CaCu4Sb2 (R-3m, #166) by r2SCAN => volume 18.3 A^3/atom
PtBe5 (F-43m, #216) by r2SCAN => volume 8.8 A^3/atom